Ca4PNCl2 (R-3m); DD-r²SCANH; lowest direct band-to-band transition energy minus band gap in DD-r2SCANH: 0.45 eV
triclinic TlAlSi2Te6 (P1); r²SCAN+rVV10; crystallographic density Dx: 5.27 g cm⁻³; energy above the lowest-energy combination of other phases: 10 meV atom⁻¹; cohesive energy (E_coh): 3.33 eV per atom
tetragonal SrPb2WO6 (I4/m); r²SCANh; theoretical Eg (direct): 3.10 eV; crystallographic density Dx: 8.72 g cm⁻³; energy above the lowest-energy combination of other phases: 169 meV atom⁻¹
orthorhombic ordered Mg0.5Zn0.5S (Pna21); r²SCANh; cell volume per atom: 21 A^3/atom
monoclinic SiIF5 (Cm); r²SCAN+D4; crystallographic density Dx: 3.16 g cm⁻³
tetragonal Ti4RuSi3 (I4/mcm); GGA-PBE; largest site-resolved magnetic moment: 0.48 Bohr magnetons; magnetic polarization J: 0.00 T; Fermi-level spin polarization magnitude: 0.0 %; FM stabilisation energy against the most favourable competing order: -3 meV per magnetic atom
TlCoCl3 (Pm-3m); r²SCAN+U; cell volume per atom: 24 A^3/atom
orthorhombic SrLuCuTe3 (Pnma); HSE06; magnetization M: 0.0 Bohr magnetons per atom
orthorhombic Li2NiCl4 (Cmmm); r²SCAN+U; cell volume per atom: 19 A^3/atom
FeAlO2 (R-3m), u: 4.4, double counting: following, kelvin: 600; PBEsol+DMFT at 600 K with U = 4.4 eV; share of the density of states projected onto magnetic ions at the poorer gap edge in dynamical mean-field theory (0 if there is no gap or a wide band sets it): 0.0 %
monoclinic Na4WO5 (C2/c); GGA-PBE; cell volume per atom: 13 A^3/atom
triclinic Li2Pd2O3 (P-1); r²SCAN; theoretical Eg (direct): 1.32 eV
rhombohedral Ac4NiMn2PdO12 (R-3); r²SCAN+U; formation energy: -2.7 eV per atom
monoclinic Y8Fe2As9 (C2/m); GGA-PBE; magnetization M: 0.0 Bohr magnetons per atom
dolomite-type SrMg(CO3)2; HSE06; theoretical Eg (direct): 7.34 eV; crystallographic density Dx: 3.33 g cm⁻³; energy above the lowest-energy combination of other phases: 3 meV atom⁻¹
tetragonal LiMnF5 (I-4); r²SCAN+U; magnetization M: 0.0 Bohr magnetons per atom